[rev-vdW-DF2//r2SCAN+rVV10] hexafluorobutadiene adsorbed on amorphous Al2O3 with 7.2 F per nm², associative (non-dissociative) adsorption at 0.90 nm⁻² (remark: not checked against measurements; one small patch, and a learned potential made the glass; the surface is metastable, as it has a lower form): energy of adsorption, negative when adsorption is favorable = -0.71 eV
[rev-vdW-DF2] SiH₃(NiPr₂) on Ru(0001) with every fcc hollow filled by H, associative (non-dissociative) adsorption at 0.99 nm⁻² (remark: not checked against measurements): energy of adsorption, negative when adsorption is favorable = -0.56 eV
[rev-vdW-DF2//r2SCAN+rVV10] octafluorocyclobutane adsorbed on fluorinated monoclinic HfO2(-111), with 18.3 F per nm², associative (non-dissociative) adsorption at 0.76 nm⁻² (remark: not checked against measurements; the surface is metastable, as it has a lower form): energy of adsorption, negative when adsorption is favorable = -0.29 eV
[ωB97M-V//r2SCAN+rVV10] B2H6 adsorbed on β-Si3N4(0001) with 6.0 F and 6.0 NH per nm², coverage 0.67 per nm², intact (remark: not checked against measurements): energy of adsorption, negative when adsorption is favorable = -0.32 eV
[rev-vdW-DF2//r2SCAN+rVV10] SiH3(NMe2) adsorbed on amorphous SiO2 with 4.1 Si-CH3 per nm², associative (non-dissociative) adsorption at 0.69 nm⁻² (remark: not checked against measurements; one small patch, and a learned potential made the glass): energy of adsorption, negative when adsorption is favorable = -0.51 eV
[RPBE-D3//r2SCAN+rVV10] O₂ on GaN(0001) where each top Ga atom carries either OH (three in four) or H₂O (one in four), associative (non-dissociative) adsorption at 0.95 nm⁻² (remark: not checked against measurements; the slab has an unscreened polarization field; the surface is metastable, as it has a lower form): energy of adsorption, negative when adsorption is favorable = -0.10 eV
[r2SCAN+rVV10//rev-vdW-DF2] Al(CH3)2Cl adsorbed on Al-terminated θ-CuAl2(001) precovered with 15.7 Al per nm², simulation cell of 1.46 nm² in the surface plane (remark: the same calculation in rev-vdW-DF2 missed its lab check on clean surfaces): Ead (negative = bound) = -1.35 eV, shift in adsorption energy vs. the clean surface (positive if weaker) = 0.10 eV
[RPBE//rev-vdW-DF2] Mo(CH2CHCH2)Cp(CO)2 adsorbed on Mo(110) (remark: the same calculation in rev-vdW-DF2 missed its lab check): Ead (negative = bound) = -2.33 eV, formation energy (reference phases: Mo(s), CH₄(g), H₂O(g), H₂(g)) = 11.39 eV